| Formula | Space group | System | Functional | Remark | Result |
|---|---|---|---|---|---|
| diamond-cubic Ge | Fd-3m | B on Ge's site next to interstitial Li, at the measured lattice, charge 0, C3v symmetry, local vibrational mode: the highest of 4, mainly a stretch of Ge-B | r²SCAN | may depend on the cell's size and k-points | Δω_harm (⁷Li → ⁶Li at the defect) 2.3 cm-1; ¹¹B→¹⁰B isotope shift of the harmonic frequency for the defect's B atom 25.3 cm-1 |
| ordered Hf0.5Zr0.5O2 | Pc | V_{Zr}–V_{O} pair, at an O site coordinated by 2 Hf and 1 Zr (mean distance 2.11 Å), magnetic moment 0 μB in charge state +2 and 1 μB in charge state +1, metastable configuration in charge state +2 | DD-r2SCAN | a lower electronic state was found; such values missed their lab check | Franck–Condon shift dFC in charge state +2, from the geometry of charge state +1 1.27 eV; Franck–Condon shift dFC in charge state +1, from the geometry of charge state +2 5.33 eV |
| ferroelectric orthorhombic hafnium oxide | - | C_{O} defect, O site with Hf coordination number 4 and average bond distance 2.18 Å, supercell moment 1 μB for charge -1, 0 μB for charge -2 | HSE06 | such energies were too low in their lab check | vertical luminescence energy for conduction-band electron capture, initial defect charge -1 1.90 eV; vertical absorption energy for exciting an electron from the defect at charge -2 to the conduction band 4.03 eV; vertical emission energy for radiative hole capture at charge state -2 2.05 eV; E_abs for hole photoemission to the valence band from q = -1 (vertical) 4.18 eV |
| bond-breaking step that turns adsorbed CH3O into adsorbed CH3 plus oxygen adatom on Hf/N-terminated HfN(100) | - | - | rev-vdW-DF2 | not checked against measurements | ΔEr (each adsorbed species calculated separately) -0.44 eV |